DFT results

compound & system & method & remark & In 3d XPS binding energy shift vs. the mean over In atoms in the defect-free film [eV] \\
\hline
a-InGaZnO$_4$ (low density, 5.53 g/cc) & In atom (neighbours O at 2.06, 2.08, 2.08 and 2.09 Å; nearest metal In at 3.16 Å; 2.26 Å from the defect) at an O vacancy (charge +2; the missing O was bonded to 1 In, 1 Ga and 1 Zn; nearest metals Ga at 2.0 Å, Zn at 2.1 Å, In at 2.3 Å, Ga at 2.6 Å and Ga at 3.3 Å) & LAK ΔSCF on r2SCAN geometries & not checked against measurements; a learned potential made the glass; includes a lasting rearrangement of the glass; without the cell's charged background, about 0.2 eV higher per unit of positive charge & 0.74 \\